DFT results

[r²SCAN+rVV10] C₁₀H₁₀FeN₄O₁₀ [P-1]: mean Bader basin volume (Fe) = 10.1 Å³, mean Bader basin volume (C) = 7.0 Å³, mean Bader basin volume (O) = 16.7 Å³, mean Bader basin volume (N) = 13.4 Å³, mean Bader basin volume (H) = 2.5 Å³
[r2SCAN meta-GGA] double perovskite Sr₂HoSbO₆: mean Bader basin volume (Sr) = 16.6 Å³, mean Bader basin volume (Ho) = 12.5 Å³, mean Bader basin volume (Sb) = 8.8 Å³, mean Bader basin volume (O) = 14.2 Å³
[r2SCAN meta-GGA] Ni₉S₈ [C222]: mean Bader basin volume (Ni) = 10.7 Å³, mean Bader basin volume (S) = 17.7 Å³
[r2SCAN meta-GGA] Hf₆CoTe₂ [P-62m]: mean Bader basin volume (Hf) = 17.6 Å³, mean Bader basin volume (Co) = 19.9 Å³, mean Bader basin volume (Te) = 28.6 Å³
[r2SCAN meta-GGA] AgIn₂ [Cmmm]: mean Bader basin volume (Ag) = 20.3 Å³, mean Bader basin volume (In) = 23.6 Å³
[r²SCAN+rVV10] Cs₂Ga₆Ge₃Te₁₄ [P-3m1]: mean Bader basin volume (Cs) = 41.6 Å³, mean Bader basin volume (Ga) = 17.6 Å³, mean Bader basin volume (Ge) = 19.7 Å³, mean Bader basin volume (Te) = 42.9 Å³
[r2SCAN meta-GGA] MoPd₅Cu₄ [P4/mmm]: mean Bader basin volume (Mo) = 13.9 Å³, mean Bader basin volume (Pd) = 15.6 Å³, mean Bader basin volume (Cu) = 11.0 Å³
[r²SCAN+rVV10] CsCeCoSe₃ [Cmcm]: mean Bader basin volume (Cs) = 37.9 Å³, mean Bader basin volume (Ce) = 20.0 Å³, mean Bader basin volume (Co) = 14.7 Å³, mean Bader basin volume (Se) = 36.7 Å³
[r²SCAN+rVV10] EuInI₃ [Cmcm]: mean Bader basin volume (Eu) = 22.1 Å³, mean Bader basin volume (In) = 31.9 Å³, mean Bader basin volume (I) = 50.2 Å³
[r²SCAN+rVV10] Rb3Au3As2 [R-3m]: mean Bader basin volume (Rb) = 27.9 Å³, mean Bader basin volume (Au) = 27.9 Å³, mean Bader basin volume (As) = 33.1 Å³
[r2SCAN meta-GGA] BaPdF₄ [I4/mcm]: mean Bader basin volume (Ba) = 23.9 Å³, mean Bader basin volume (Pd) = 18.6 Å³, mean Bader basin volume (F) = 14.9 Å³
[r2SCAN meta-GGA] Sr6Ag3N [P21/c]: mean Bader basin volume (Sr) = 24.5 Å³, mean Bader basin volume (Ag) = 52.9 Å³, mean Bader basin volume (N) = 23.6 Å³